Simulation summary

O(2×1)/Mo(110) with threefold-hollow adsorption at θ_O = 0.5, C atom (in C2H5S; bonded to 3 H and C) of reacted EtSH (split into C2H5S (on Mo) and H (on Mo)), θ = 0.89 nm⁻² by r2SCAN on r2SCAN+rVV10 geometries (remark: other products may be lower; the hole is probably overscreened in this small cell) → Bader charge of C (with the core hole, counting its charge) -1.11 e, adsorbate's gain of Bader electrons with the core hole (which overstates the charge transfer) 0.45